* bare TiN(100) slab, trimethylamine adsorbed, 1.16 nm² periodic slab model: transition-state theory on r²SCAN+rVV10 (remark: not checked against measurements) E_a(molecular desorption, 250 °C) in the Arrhenius rate law 1.00 eV, log10 of the pre-exponential for desorption of the adsorbed molecule without reaction, in s⁻¹, at 250 °C 16.9, log10 of the molecular desorption rate constant in s⁻¹ at 150 °C 5.0, log10 of the molecular desorption rate constant in s⁻¹ at 250 °C 7.3, log10 of the molecular desorption rate constant in s⁻¹ at 350 °C 8.8, log10 of the molecular desorption rate constant in s⁻¹ at 450 °C 9.9
* a-SiO2 slab with 4.1 surface OH per nm², tetrakis(dimethylamido)zirconium adsorbed, 1.45 nm² periodic slab model: transition-state theory on optB88-vdW//r²SCAN+rVV10 (remark: not checked against measurements; one patch of a glass that a learned potential made; the slab has a lower form) E_a(molecular desorption, 250 °C) in the Arrhenius rate law 1.47 eV, log10 of the molecular desorption rate constant in s⁻¹ at 150 °C 3.6, log10 of the molecular desorption rate constant in s⁻¹ at 250 °C 7.0, log10 of the molecular desorption rate constant in s⁻¹ at 350 °C 9.3, log10 of the molecular desorption rate constant in s⁻¹ at 450 °C 10.9